DFT results

Compound	Symmetry	Case	Theory	Remark	Result
V_O defect in a stack of a-SiO₂ sandwiched between TaN(001) electrodes, with added O at an areal density of 4.0 nm⁻²	-	mixed Si/Ta site (1 Si, 1 Ta), 2.2 Å from the electrode's outermost plane at interface 1, 8.0×10¹³ cm⁻²	LAK	one site in one model; only its sign was checked against measurements	shift of the electron barrier (positive if the effective work function rises) 0.25 eV
YZnGa	P63/mmc	r2SCAN structure	LAK	-	product ρλ of resistivity and mean free path (constant mean free path, along a) 17.9 ×10⁻¹⁶ Ω m²; product ρλ of resistivity and mean free path (constant mean free path, along c) 27.7 ×10⁻¹⁶ Ω m²; product ρλ of resistivity and mean free path (constant mean free path, from the conductivity's mean over directions) 20.3 ×10⁻¹⁶ Ω m²
wurtzite Al0.75Sc0.25N with Zr on 18.8% of the cation sites and compensating vacancies on 6.25% of the cation sites	-	stress-free, one quasi-random Al24Sc12Zr9N48 cell	LDA	the same calculation in r2SCAN+rVV10 missed its lab check	optical permittivity perpendicular to c 6.11; optical permittivity along c 6.66
Si	Fd3̄m	silicon vacancy at the pure-edge Lomer dislocation, Burgers vector 1/2⟨110⟩, line along ⟨110⟩, glide plane (001), core structure: 5/7 ring, one defect per 15.4 Å of line	HSE06 on r²SCAN geometries	not checked against measurements; the crystal between the cell's cores is strongly sheared	most stable charge state (at the core, Fermi level at mid-gap) 0.00 e; most stable charge state (in the bulk, Fermi level at mid-gap) 0.00 e; transition level above the bulk valence band (+2/+1, in the bulk) 0.08 eV; transition level above the bulk valence band (+1/0, in the bulk) 0.12 eV; transition level above the bulk valence band (0/-1, in the bulk) 0.79 eV; transition level above the bulk valence band (-1/-2, in the bulk) 0.94 eV
ferroelectric orthorhombic ZrO₂	-	Mo-for-Zr substitution (Mo_Zr)	r²SCAN with HSE06 band edges	less sure for a partly filled d or f shell; a charge may not be stable; the host's gap may be too narrow	transition level above valence band (-1/-2) 4.94 eV; transition level below conduction band (-1/-2) 0.55 eV; transition level above valence band (-2/-3) 5.02 eV; transition level below conduction band (-2/-3) 0.48 eV
MgO	Fm3̄m	interstitial O (Oᵢ), charge +1, spin 1/2, about C2h symmetry, nucleus: Mg with 6 O at 1.94 to 2.17 Å, 1.95 Å from the atom with the most spin, mean of 4 alike	DD-PBE0 on HSE06 geometries	-	quadrupole coupling eQVzz/h of ²⁵Mg -7.63 MHz; net spin on the atom (in its Voronoi cell) -0.002 electrons
low-density amorphous InGaZnO₄ (5.24 g/cm³)	-	O atom (bonded to 3 In; 3.54 Å from the defect) at an O vacancy holding one H (charge +1; as H on metal; the missing O was bonded to 1 In and 2 Zn; nearest metals Zn at 1.8 Å, In at 2.2 Å, Zn at 2.9 Å, Ga at 3.1 Å and Ga at 3.2 Å)	LAK on r²SCAN geometries	such values missed their lab check; a learned potential made the glass	quadrupole coupling C_Q of ¹⁷O 4.44 MHz
clean Ru(0001)	-	reaction SiMe3(NHSiMe3) → SiMe3* + NHSiMe3* (SiMe3(NHSiMe3) = hexamethyldisilazane), 1.01 nm² surface unit cell	optB88-vdW//r²SCAN+rVV10	r2SCAN+rVV10 missed its lab check on barriers; from a constrained structure, not a true saddle	activation barrier (from the adsorbed state) 0.54 eV; transition-state energy (relative to the separated reactants) -0.34 eV
zircon-type HfSiO₄	-	N-vacancy pair (N_O–V_O), charge -1, atom: Hf with 1 N at 2.11 Å and 6 O at 2.14 to 2.29 Å, 2.1 Å from the defect	r²SCAN ΔSCF	such values missed their lab check, which had only other elements; the frozen core may make Hf's shifts 10 to 20% too large	core-level Hf 4f binding-energy shift (relative to the perfect crystal) -0.98 eV; initial-state part of the Hf 4f shift (relative to the perfect crystal) -0.64 eV; final-state (screening) part of the Hf 4f shift (relative to the perfect crystal) -0.34 eV
rutile TiO₂	P4₂/mnm	O vacancy (V_O), charge +1, spin 1/2, about Cs symmetry, nucleus: Ti with 6 O at 1.87 to 2.02 Å, 2.82 Å from the atom with the most spin	r²SCAN on HSE06 geometries	not checked against measurements; the defect's images may have set the spin's place; its structure isn't quite that of the measured centre	quadrupole coupling eQVzz/h of ⁴⁷Ti 26.3 MHz
reactant complex (RC) for the ligand-exchange reaction MoOF₄ + AlH₃ → MoH(O)F₃ + AlH₂F in the gas phase	-	spin singlet	PBE0-D3(BJ)//ωB97X-D3(BJ)	not checked against measurements	enthalpy at 298 K relative to the separated reactants -59.0 kJ/mol
bare TiN(100)	-	reaction [C6H6N]* + Ru(PhEt)(Et-chd) → [C6H6N]Ru(PhEt)* + Et-chd (Ru(PhEt)(Et-chd) = (1-ethyl-1,4-cyclohexadiene)(ethylbenzene)ruthenium) at a full inhibitor layer of aniline (bound by aniline → C6H6N* + ½ H2; 4.5 per nm²), less one molecule per cell,, 1.78 nm² cell, gas at 10 Pa	transition-state theory on rev-vdW-DF2//r²SCAN+rVV10	not checked against measurements; from a constrained structure, not a true saddle; its electronic state is in doubt; with estimated vibrations	log10 of the net rate per site in s⁻¹, ignoring competing reactions (150 °C) -24.0; log10 of the net rate per site in s⁻¹, ignoring competing reactions (250 °C) -19.7; log10 of the net rate per site in s⁻¹, ignoring competing reactions (350 °C) -16.7
SiH4 adsorbed on Si-terminated tetragonal MoSi2(112) precovered with 19.4 Mo per nm²	-	1.24 nm² cell	r²SCAN+rVV10//rev-vdW-DF2	the same calculation in rev-vdW-DF2 missed its lab check on clean surfaces; the surface itself rearranges; it may split as it lands	adsorption energy (negative if bound) -2.80 eV
Mo2Ni6P3	Pmmn	r2SCAN structure, axes a < c < b	LAK + Boltzmann transport with a constant relaxation time	the same calculation in r2SCAN missed its lab check on Hall coefficients for a constant mean free path	ordinary weak-field Hall coefficient at 295 K (negative if electron-like) (field along a) 0.775 ×10⁻¹⁰ m³/C; ordinary weak-field Hall coefficient at 295 K (negative if electron-like) (field along b) 7.25 ×10⁻¹⁰ m³/C; ordinary weak-field Hall coefficient at 295 K (negative if electron-like) (field along c) 3.60 ×10⁻¹⁰ m³/C; ordinary weak-field Hall coefficient at 295 K (negative if electron-like) (averaged over directions) 3.88 ×10⁻¹⁰ m³/C
Lu5Ni2In4	Pbam	r2SCAN structure, axes c < a < b	LAK + Boltzmann transport with a constant relaxation time	the same calculation in r2SCAN missed its lab check on Hall coefficients for a constant mean free path; so anisotropic that a polycrystal's value can lie far from the mean	ordinary weak-field Hall coefficient at 295 K (negative if electron-like) (field along a) -1.34 ×10⁻¹⁰ m³/C; ordinary weak-field Hall coefficient at 295 K (negative if electron-like) (field along b) 2.17 ×10⁻¹⁰ m³/C; ordinary weak-field Hall coefficient at 295 K (negative if electron-like) (field along c) -3.91 ×10⁻¹⁰ m³/C; ordinary weak-field Hall coefficient at 295 K (negative if electron-like) (averaged over directions) -1.03 ×10⁻¹⁰ m³/C
bare α-quartz SiO2(0001), closed by siloxane bridges	-	etch step (*O)4Si + HF(g) + NH3(g) → (*O)3SiF + *OH + NH3(g) (HF breaking the Si-O back bond, with NH3 as the proton's relay), 1.44 nm² supercell	HSE06-D3(BJ)//r²SCAN+rVV10	one edge is a state of the slab's back; the saddle covers only part of the step	calculated gap of the thin slab with its surface states (at the transition state) 7.33 eV
La₃Pd₅Si	Imma	r2SCAN-relaxed structure, a < c < b	HSE06	-	mean Fermi velocity 3.94 ×10⁵ m/s
TS2 (aqueous In–Sb cleavage by OH⁻, In(OH)₂(H₂O)-SbH₂ cluster model of InSb)	-	3 further explicit waters, etchant at 1 mol/L, hydrolysis; at this point: H transfer	B3LYP-D4/C-PCM	-	In-Sb distance (bond to the leaving group) 4.365 Å; magnitude of the imaginary frequency 1247 cm-1
CH₂-bridged OSG (SiCOH) with CH₂ at 25% of the bridging sites (modeled as Si₃₂C₁₆O₄₈H₃₂)	-	one CH4 molecule, saddle-point configuration at the bottleneck of a single glass model, ring made of 8 Si, 2 C and 6 O, centered 1.49 Å from the nearest atom of the undeformed glass, closest gas–glass pair H–H at 2.07 Å	r²SCAN+rVV10	the glass is a bond-switching model	harmonic wavenumber of the guest with the glass held still (highest mode) 3270 cm-1; harmonic wavenumber of the guest with the glass held still (2nd highest mode) 3210 cm-1; harmonic wavenumber of the guest with the glass held still (3rd highest mode) 3180 cm-1; harmonic wavenumber of the guest with the glass held still (4th highest mode) 3070 cm-1; harmonic wavenumber of the guest with the glass held still (5th highest mode) 1570 cm-1; harmonic wavenumber of the guest with the glass held still (6th highest mode) 1550 cm-1
hydroxyl-terminated wurtzite ZnO(0001) with bridging OH at a surface density of 5.6 nm⁻²	-	surface O atom (bonded to 2 H and Zn; donating 2 H bonds to O; 0.6 Å above the adsorbate-free surface's top heavy atom) beside intact adsorbed MoO2Cl2, surface coverage 0.92 nm⁻²	PBEsol ΔSCF on r²SCAN+rVV10 geometries	its lab check passed, but had no case like this; the slab has an unscreened polarization field; partly dissociated, with a bond stretched by over 18%; the slab's own field lowers the top's lines by roughly 0.2 eV against the substrate's; a bond of the surface opens	core-level O 1s binding energy (from the vacuum level of the adsorbate-free surface, calibrated to one measured line) 536.01 eV; core-level O 1s binding-energy shift (relative to the substrate's own line) 2.49 eV
Mg/Ti co-substituted wurtzite AlN with cation-site fractions of 16.7% Mg and 16.7% Ti	-	film orientation (0001), -1% biaxial strain, single quasi-random Al₃₂Mg₈Ti₈N₄₈ supercell, mono-domain	PBEsol	the same calculation in r2SCAN+rVV10 missed its lab check	piezoelectric constant d33,f of a clamped film (along its normal) 6.31 pm/V
La₂O₃(0001) (hexagonal, hydroxylated, 10.0 OH/nm²)	-	surface O atom (bonded to H and 2 La, and to Hf of the adsorbate; donating an H bond to O; 0.1 Å above the adsorbate-free surface's top heavy atom; one of 2 alike) beside the adsorbed product of the step O-H* + HfCl4 → O-HfCl3* + HCl, surface coverage 0.83 nm⁻²	r²SCAN on r²SCAN+rVV10 geometries	one of several forms of this termination; the surface is metastable, as it has a lower form; the product may have lower forms; a little less sure, as it converged slowly	Bader charge of O (with the core hole, counting its charge) -0.84 e
4H-SiC	-	Ti at an interstitial site (Tiᵢ), total magnetic moment 2 μB for q = +2 and 3 μB for q = +1	HSE06	such barriers missed their lab check, and real ones can be far lower	classical capture barrier from the configuration-coordinate curves (electron capture at charge +2) 0.85 eV; Marcus capture barrier (electron capture at charge +2) 0.60 eV; classical capture barrier from the configuration-coordinate curves (hole capture at charge +1) 1.61 eV; Marcus capture barrier (hole capture at charge +1) 1.86 eV
ZrCl4 adsorbed on bare Si0.5Ge0.5(100), with buckled dimers (p(2×2))	-	coverage 0.82 per nm², intact	rev-vdW-DF2//r²SCAN+rVV10	the same calculation in r2SCAN+rVV10 missed its lab check; one random arrangement of the alloy	adsorption energy (negative if bound) -1.25 eV